Simulation summary

With r²SCAN, we obtain for Ga substituting for Si at the Si(001)/SiO₂ interface (dimer-containing model) (0.42 x 10^14 cm^-2) (remark: a nearly equal site gives another shift; includes band bending; an idealized interface; this method failed its lab check) a dopant-induced potential step at the SiO₂/Si interface (positive when SiO₂ bands rise relative to Si) of 0.28 eV.

Calculations on interstitial sodium at an abrupt SiO₂/Si(110) interface (1.59 x 10^14 cm^-2) with HSE06 (remark: includes band bending; a lone dopant may differ; an idealized interface; this method failed its lab check) yield a dopant-induced potential step at the SiO₂/Si interface (positive when SiO₂ bands rise relative to Si) of -2.37 eV.

With r²SCAN, we obtain for Cl in an interfacial interstitial site of the GeO₂/Ge(111) heterostructure (1.79 x 10^14 cm^-2) (remark: another sort of site lies lower; a nearly equal site gives another shift; includes band bending; an idealized interface; this method failed its lab check) a dopant-induced potential step at the GeO₂/Ge interface (positive when GeO₂ bands rise relative to Ge) of 0.60 eV.

Calculations on bismuth sitting on germanium or silicon sites where the SiO₂ layer meets the underlying Si₀.₇₅Ge₀.₂₅(001) (0.83 x 10^14 cm^-2) with r²SCAN (remark: includes band bending; an idealized interface; this method failed its lab check) yield an upward shift of the SiO₂ band edges relative to those of Si₀.₇₅Ge₀.₂₅ caused by the dopant of -0.36 eV.

Calculations on Sb in place of Ge or Si at the interface of SiO2 on Si0.5Ge0.5(001) (1.62×10¹⁴ per cm²) with r²SCAN (remark: a nearly equal site gives another shift; includes band bending; an idealized interface; this method failed its lab check) yield an upward shift of the SiO₂ band edges relative to those of Si₀.₅Ge₀.₅ caused by the dopant of -0.48 eV.

With HSE06, we obtain for interstitial hydrogen at an abrupt SiO₂/Si(110) interface (1.59 x 10^14 cm^-2) (remark: another sort of site lies lower; a nearly equal site gives another shift; includes band bending; an idealized interface; this method failed its lab check) a dopant-induced potential step at the SiO₂/Si interface (positive when SiO₂ bands rise relative to Si) of -0.29 eV.

With HSE06, we obtain for Al occupying the Si site at the SiO₂/Si(110) boundary, graded model (1.59 x 10^14 cm^-2) (remark: a nearly equal site gives another shift; includes band bending; an idealized interface; this method failed its lab check) a dopant-induced potential step at the SiO₂/Si interface (positive when SiO₂ bands rise relative to Si) of 0.35 eV.

Calculations on substitutional B at the SiO₂/Si(111) interface, Si site, abrupt interface model (1.95 x 10^14 cm^-2) with r²SCAN (remark: includes band bending; an idealized interface; this method failed its lab check) yield a dopant-induced potential step at the SiO₂/Si interface (positive when SiO₂ bands rise relative to Si) of 0.35 eV.

With r²SCAN, we obtain for SiO₂ on Si₀.₇₅Ge₀.₂₅(001) with Cl incorporated interstitially at the interface (1.66 x 10^14 cm^-2) (remark: another sort of site lies lower; a nearly equal site gives another shift; includes band bending; a lone dopant may differ; an idealized interface; this method failed its lab check) an upward shift of the SiO₂ band edges relative to those of Si₀.₇₅Ge₀.₂₅ caused by the dopant of 0.32 eV.

With HSE06, we obtain for As occupying the Si site at the SiO₂/Si(001) boundary, graded model (1.69 x 10^14 cm^-2) (remark: a nearly equal site gives another shift; includes band bending; an idealized interface; this method failed its lab check) a dopant-induced potential step at the SiO₂/Si interface (positive when SiO₂ bands rise relative to Si) of -0.74 eV.

With r²SCAN, we obtain for Se in place of Ge or Si at the interface of SiO2 on Si0.5Ge0.5(001) (0.81×10¹⁴ per cm²) (remark: another sort of site lies lower; an idealized interface; this method failed its lab check) an upward shift of the SiO₂ band edges relative to those of Si₀.₅Ge₀.₅ caused by the dopant of -0.14 eV.

Calculations on La substituting for Si at the SiO₂/4H-SiC(0001) interface (1.74 x 10^14 cm^-2) with r²SCAN (remark: includes band bending; an idealized interface; this method failed its lab check) yield an upward shift of the SiO₂ band edges relative to those of SiC caused by the dopant of -1.14 eV.

With r²SCAN, we obtain for Ga in place of Si at the interface of SiO2 on 4H-SiC(0001) (1.74×10¹⁴ per cm²) (remark: includes band bending; an idealized interface; this method failed its lab check) an upward shift of the SiO₂ band edges relative to those of SiC caused by the dopant of 0.09 eV.

Calculations on boron sitting on germanium or silicon sites where the SiO₂ layer meets the underlying Si₀.₇₅Ge₀.₂₅(001) (1.66 x 10^14 cm^-2) with r²SCAN (remark: includes band bending; an idealized interface; this method failed its lab check) yield an upward shift of the SiO₂ band edges relative to those of Si₀.₇₅Ge₀.₂₅ caused by the dopant of 0.49 eV.

With r²SCAN, we obtain for interstitial lithium at an abrupt SiO₂/Si(001) interface (0.42 x 10^14 cm^-2) (remark: includes band bending; an idealized interface; this method failed its lab check) a dopant-induced potential step at the SiO₂/Si interface (positive when SiO₂ bands rise relative to Si) of -0.92 eV.

With HSE06, we obtain for Cu interstitial at the 4H-SiC(0001)/SiO₂ interface (1.74 x 10^14 cm^-2) (remark: includes band bending; an idealized interface; this method failed its lab check) an upward shift of the SiO₂ band edges relative to those of SiC caused by the dopant of -0.21 eV.

With HSE06, we obtain for Al in place of Ge or Si at the interface of SiO2 on Si0.5Ge0.5(001) (1.62×10¹⁴ per cm²) (remark: includes band bending; an idealized interface; this method failed its lab check) an upward shift of the SiO₂ band edges relative to those of Si₀.₅Ge₀.₅ caused by the dopant of 0.61 eV.

Calculations on K_i at the SiO₂/Si(001) interface (graded interface model) (1.69 x 10^14 cm^-2) with r²SCAN (remark: includes band bending; a lone dopant may differ; an idealized interface; this method failed its lab check) yield a dopant-induced potential step at the SiO₂/Si interface (positive when SiO₂ bands rise relative to Si) of -2.57 eV.

Calculations on CaF₂ on Si(111) with P incorporated on Si sites at the interface (0.49 x 10^14 cm^-2) with r²SCAN (remark: includes band bending; an idealized interface; this method failed its lab check) yield a dopant-induced potential step at the CaF₂/Si interface (positive when CaF₂ bands rise relative to Si) of -0.24 eV.